When AcInS2 (P2_1/m, no. 11) is calculated with HSE, the calculated smallest direct gap is 2.174 eV.
We ran GGA-PBEsol on m-LaNbO4 (-1.2% biaxial strain in the (001) plane) and found that its static ε_r is 23. As measured, unstrained LaNbO4 (C2/c) has a static permittivity of 19.3 (microwave dielectric ceramic).
When BaMg2Bi2 (I4/mmm, no. 139) is calculated with GGA-PBEsol, the ΔE_f is -0.6 eV atom⁻¹.
We ran r²SCAN on SrPtWO6 (P312, no. 149) and found that its static ε_r is 14.
When Ca3AlN (Pm-3m) is calculated with DFT-LDA (remark: without LO-TO splitting), the ω_max(Γ) is 298 1/cm.
When GeO2 (Pbca, no. 61) is calculated with GGA-PBEsol, the static ε_r is 13. When GeO2 (phase not stated) is measured, the static permittivity is 7.44 (in the basal plane, 298 K, infrared).
We ran GGA-PBEsol on IrAsTe (Pmn21) (+1% biaxial strain in the (100) plane) and found that its ΔE vs. the undeformed cell is 3.262 meV atom⁻¹ and its avg. in-plane stress (+ = tension) is 2.463 GPa.
We ran r²SCAN+D3(BJ) on SbNS2F6 (C2/m, no. 12) (at 2 GPa) and found that its calculated smallest direct gap is 2.654 eV.
When Pb4AtI7 (Cm, no. 8) is calculated with r²SCAN+rVV10, the crystallographic density D_x is 6.246 g/cm³, the average nearest-neighbor distance is 3.242 Å, the a-axis lattice constant is 29.47 Å, the lattice parameter b is 4.568 Å, the unit-cell edge length c is 7.903 Å and the lattice angle β of the conventional cell is 105.6 deg.
When Hf2GeS4Se2 (Cm, no. 8) is calculated with SevenNet-0+D3(BJ) (machine-learned potential) (remark: without LO-TO splitting), the ω_max(Γ) is 311 1/cm.
When MgGe2S2Se (Immm, no. 71) is calculated with PET-OMat-S (machine-learned potential) (remark: without LO-TO splitting), the ω_max(Γ) is 217 1/cm.
When GeSi2 (P-3m1, no. 164) (+3% biaxial strain in the (0001) plane, other dimensions held) is calculated with GW (G0W0@LDA), the calculated smallest direct gap is 0.918 eV.